First-principles data

Within LAK ΔSCF on r2SCAN geometries, an O atom (of a hydroxyl; neighbours Ga at 1.86 Å (which has 4 O), Zn at 1.95 Å (2 O); H at 0.993 Å; 0.99 Å from the defect) at interstitial H (charge -1; as a hydroxyl; nearest metals Ga at 2.4 Å, Zn at 2.5 Å, Ga at 2.5 Å, Zn at 2.7 Å and Zn at 2.8 Å) in InGaZnO₄ quenched into the amorphous state at 3 K ps⁻¹ (remark: a learned potential made the glass; it may ionize in a larger cell; metals trap two of the electrons, and in HSE06 such forms are almost never as stable as charge +1; includes a lasting rearrangement of the glass; without the cell's charged background, about 0.2 eV higher per unit of positive charge) is found to have an O 1s core-level binding energy shift relative to the O average in the defect-free film of 0.70 eV.

MoCl5 adsorbed on a full inhibitor layer of aniline (bound by aniline + OH* → C6H6N* + H2O; 2.7 per nm²), less one molecule per cell, on amorphous MoO3 with 4.1 OH per nm² (a model of molybdenum's native oxide) (1.46 nm² cell) was studied in HSE06-D3(BJ)//r2SCAN+rVV10 (remark: not checked against measurements; one patch of a glass that a learned potential made), where its molecular E_ads, negative for exothermic adsorption equals -1.88 eV.

Within ωB97M-V//PBE0-D3(BJ), the gas-phase reaction AlH(CH3)2 → Al(CH3) + CH4 (remark: this method missed its lab check on main-group barriers) is found to have an enthalpy of activation at 298 K for a single step of 313.5 kJ/mol.

S(O) in monoclinic HfO₂ (P2₁/c) (charge +1, spin 1/2, on the O site with 3 Hf at a mean 2.08 Å, about C1 symmetry, nucleus: O with 3 Hf at 2.06 to 2.15 Å, 3.0 Å from the atom with the most spin) was studied in r2SCAN on HSE06 geometries (remark: this charge is never the stable one), where its ¹⁷O quadrupole coupling constant equals 1.69 MHz and its net spin within the atom's Voronoi cell equals 0.028 electrons.

Within r2SCAN on r2SCAN+rVV10 geometries, a surface Ru atom (bonded to O and 9 Ru, and to Si of the adsorbate; 1.0 Å below the adsorbate-free surface's top heavy atom; one of 2 alike) beside intact adsorbed SiH3 on Ru(0001) with one hcp-bound O atom per four top-layer Ru atoms (2×2 periodicity) (coverage = 0.99/nm2) (remark: at best metastable, as a reacted form is lower) is found to have a Bader atomic charge q(Ru) in the electronic ground state of 0.03 e, a QTAIM charge of Ru in the presence of the core hole, including the hole's charge of -0.26 e and a spread of the Ru 3d5/2 initial-state shifts across like atoms (highest minus lowest) of 0.12 eV.

H2 adsorbed on a full inhibitor layer of bis(dimethylamino)dimethylsilane (bound by SiMe2(NMe2)2 + H* → SiC4H12N* + C2H7N; 1.8 per nm²) on a-Al₂O₃ with an OH site density of 7.2 sites/nm² (10 Pa gas pressure, 1.11 nm² cell) was studied in transition-state theory on ωB97M-V//r2SCAN+rVV10 (remark: r2SCAN+rVV10 missed its lab check on layers' densities and losses; one patch of a glass that a learned potential made; the slab has a lower form), where its log10 of the equilibrium fractional coverage by the intact molecule at 250 °C, ignoring reactions equals -8.5.

Fe(Ga) in CuAu-ordered GaAlAs₂ (P-4m2) (ordered alloy) was studied in DD-RSH-CAM (remark: this method missed its lab check), where its highest stable defect charge state equals 0.00 e and its lowest stable charge state equals -1 e.

Within r2SCAN-D4//ωB97X-D3(BJ), the W(CO)₄⁻ + NH₃⁺ ion-pair channel of gas-phase W(CO)₄(NH₃) under electron impact (remark: not checked against measurements) is found to have a thermochemical threshold at 0 K of 9.33 eV.